DFT results

According to r2SCAN+rVV10, Tl3BaCd2Cl3F6 (Cmcm) has a magnetic moment per atom of 0.00 μB/atom.